Computed values

monoclinic ordered Sn0.5Ge2.5N4 [Pm], neutral Ge vacancy (site 1 of 5), 28-atom cell, from the pure elements by MACE-MPA-0 (machine-learned potential) -> formation energy 8.18 eV
Ga6Se3Te2S, neutral Te-on-Se antisite (site 1 of 2) in a sheet, 36-atom cell, from the pure elements by PBE+D3(BJ) (remark: doubtful: it includes the strain energy of another functional's geometry) -> formation energy 0.56 eV
monoclinic Mg2ZnO3 [P21/m], neutral O vacancy (next to 3 Mg and 3 Zn), 24-atom cell, from the pure elements by optB88-vdW (remark: doubtful: it includes the strain energy of another functional's geometry) -> formation energy 5.63 eV
trigonal cadmium silicon diphosphide (CdSiP2) [P3m1], neutral Cd-on-P antisite (next to 1 Cd and 3 Si), 36-atom cell, from the pure elements by LDA -> formation energy 1.05 eV
SnSSe, neutral Se vacancy in a sheet, 36-atom cell, from the pure elements by r²SCAN (remark: doubtful: it includes the strain energy of another functional's geometry) -> formation energy 2.17 eV
orthorhombic ordered Sr0.5Ca0.5RuO3 [Amm2], neutral O vacancy (site 2 of 4), 30-atom cell, from the pure elements by MACE-MPA-0 (machine-learned potential) -> formation energy 3.74 eV
gamma-Ge3N4 [Fd-3m], neutral Ge vacancy (4-fold site), 28-atom cell, N-rich by GGA-PBE (remark: doubtful: it includes the strain energy of another functional's geometry) -> formation energy 8.23 eV
Pb6SiO8 [P63mc], neutral Si-on-Pb antisite (site 1 of 2), 30-atom cell, from the pure elements by SevenNet-0 (machine-learned potential) -> formation energy -1.02 eV
niggliite (PtSn), neutral Pt vacancy, 32-atom cell, Sn-rich by GGA-PBEsol -> formation energy 0.21 eV
trigonal ordered Hg0.5Zn0.5S0.5Se0.5 [P3m1], neutral S-on-Se antisite (next to 4 Zn), 32-atom cell, from the pure elements by r2SCAN+rVV10 -> formation energy -0.28 eV
PdAu [R-3m], neutral Au vacancy, 32-atom cell, Au-rich by GGA-PBEsol -> formation energy 1.36 eV
cubic Fe5Co3 [Im-3m], neutral Fe vacancy (next to 8 Fe), 32-atom cell, Co-rich by GGA-PBEsol -> formation energy 1.78 eV